Bi2Sb2SeTe2S3, sheet by PBE+D3 => VBM depth below vacuum 5.36 eV